clean MgO(100), surface Mg atom (bonded to 5 O, and to O of the adsorbate; 0.1 Å above the adsorbate-free surface's top heavy atom; one of 2 alike) beside intact adsorbed CO2, coverage 0.71 per nm² by HSE06 ΔSCF on r²SCAN+rVV10 geometries (remark: its calibration, in a metal, may not carry over) -> Mg 2p3/2 BE (vs. E_vac of the adsorbate-free surface, one-point calibration to experiment) 54.00 eV